{"compound": "RbKLiFeF6", "space_group": "F-43m", "method": "r²SCAN", "mean atomic volume [A^3/atom]": 13.2}
{"compound": "Sc4Zr5", "space_group": "P6/mmm", "method": "r²SCAN", "crystallographic density Dx [g/cm^3]": 5.00, "energy above the lowest-energy combination of other phases [meV/atom]": 23, "E_coh [eV atom⁻¹]": 4.94, "DOS at EF [per eV per atom]": 0.76}
{"compound": "BaSr2PbTe4", "space_group": "Cmmm", "method": "r²SCAN", "bulk modulus B [GPa]": 35}
{"compound": "CaCo2GeO6", "space_group": "C2/m", "method": "r²SCAN", "G [GPa]": 76, "tensile modulus [GPa]": 190}
{"compound": "Tl4HgZn5Te8", "space_group": "C2", "method": "r²SCAN", "total magnetic moment per atom [μB per atom]": 0.00}
{"compound": "Lu2HgS4", "space_group": "Fd-3m", "method": "r²SCAN", "E_form [eV atom⁻¹]": -1.74}
{"compound": "La2Zr3O9", "space_group": "P-1", "method": "r²SCAN", "theoretical energy band gap [eV]": 4.25}
{"compound": "CdI2-type titanium dichloride", "space_group": "P-3m1", "method": "HSE06+D3", "theoretical Eg (direct) [eV]": 2.66, "crystallographic density Dx [g/cm^3]": 3.05, "lab value": "density = 3.13 g/cm³ (298 K)"}
{"compound": "InGaN2", "space_group": "I-42d", "method": "Meep, on r2SCAN with the gap of HSE06", "WGP ER (λ = 248 nm) [dB]": 12.8, "transmittance of the wire-grid polariser at a wavelength of 248 nm [%]": 64}
{"compound": "dimolybdenum boride (Mo2B)", "space_group": "I4/m", "system": "spin-orbit: if heavy", "method": "r²SCAN", "α²F-weighted log-average phonon energy from r2SCAN, including any correction for SOC [meV]": 25.1, "intrinsic London penetration depth from r²SCAN, with any correction for spin-orbit coupling [nm]": 51, "clean-limit coherence length [nm]": 39, "spread of the SC gap Δ(k) over the FS (r2SCAN, incl. any SOC correction) [%]": 39, "λ⟨ω²⟩ (r2SCAN, with any SOC correction) [meV²]": 666}
{"compound": "(140)-oriented perovskite manganese titanate surface", "method": "r2SCAN+U", "surface energy γ [J/m^2]": 1.21}
{"compound": "Be6Al6C3Se5S4", "space_group": "P-4m2", "method": "r²SCAN", "crystallographic density Dx [g/cm^3]": 3.38, "energy above the lowest-energy combination of other phases [meV/atom]": 38, "E_coh [eV atom⁻¹]": 4.63}
{"compound": "Cs2SnP2", "space_group": "Ibam", "method": "r²SCAN", "optical dielectric constant calculated with r2SCAN": 5.26}
{"compound": "ZrO2", "space_group": "Pbca", "method": "HSE06", "theoretical energy band gap [eV]": 5.44, "lab value": "ZrO2 (phase not stated): band gap = 5.8 eV"}
{"compound": "ZnN2O2F4", "space_group": "C2/m", "system": "(001) surface", "method": "r2SCAN+rVV10", "remark": "may be polar", "surface energy γ [J/m^2]": 0.64}
{"compound": "VMoMn2Si2", "space_group": "P-62m", "method": "r²SCAN", "fully quasi-harmonic mean linear thermal expansivity at T = 300 K computed with r2SCAN [10⁻⁶/K]": 9.0, "fraction of the positive contribution to thermal expansion canceled by modes with negative Grüneisen parameters at 300 K (r2SCAN) [%]": 0.00}